Sn0.619S0.381O2 (P42/mnm), random alloy / DFT (r2SCAN) (remark: The cell didn't keep the structure that is given, since its atoms moved up to 1.0 Å from their sites, so its values are those of a distorted form; Its mixing energy is beyond any such alloy's, so the calculation probably failed) / mean Sn–O bond distance in the given structure 2.12 Å / mean S–O bond distance in the given structure 2.18 Å
FeSi-type AuBe(100), outermost layer AuBe, subsurface AuBe / DFT (r2SCAN) / surface energy σ 1.15 J m-2